Calculated properties

NaScS$_{2}$ (#164) by PET-OMat-S (machine-learned potential) => single-crystal elastic constant C44 20.78 GPa, Poisson's ratio ν$_{H}$ in the Hill approximation 0.251, polycrystalline P-wave velocity 5.871 km/s, v$_{t}$ (polycrystal) 3.384 km/s, Debye temperature (elastic) 407.4 K